r2SCAN meta-GGA gives Nb3V9Au6C8 (P3) a magnetic moment of 0.0 μB per atom.
r2SCAN meta-GGA gives Li1 Mn1 O6 Ta2 (R3) a magnetic moment of 0.4 μB per atom.
r2SCAN meta-GGA gives O6 Pb3 U1 (C2/c) a magnetic moment of 0.0 μB per atom.
r2SCAN meta-GGA gives Ca3 Ge1 O9 Si2 (P-1) a magnetic moment of 0.0 μB per atom.
r2SCAN meta-GGA gives C2 La1 Ru2 (Fddd) a magnetic moment of 0.0 μB per atom.
r2SCAN meta-GGA gives F6 Ge1 Yb1 (R-3) a magnetic moment of 0.0 μB per atom.
r²SCAN+rVV10 predicts that Cl5 La6 Ni1 O13 W2 (P-1) (remark: the magnetic order is undecided) has a magnetic moment of 0.0 μB per atom.
When CoPd (Fm-3m) is measured, the saturation moment per atom is 1.16 μB (extrapolated to 0 K and infinite field, magnetic induction). r2SCAN meta-GGA gives CoPd (R-3m) a magnetic moment of 1.1 μB per atom.